Calculated properties

Within ωB97M-V//r2SCAN+rVV10, (cyclopentadienyl)tris(dimethylamido)zirconium adsorbed on a full inhibitor layer of butanethiol (bound by BuSH + OH* → C4H9S* + H2O; 3.3 per nm²) on amorphous HfO2 with 6.7 OH per nm² (1.19 nm² cell) (remark: not checked against measurements; one patch of a glass that a learned potential made) is found to have an E_ads of the molecule (negative = bound) of -1.00 eV.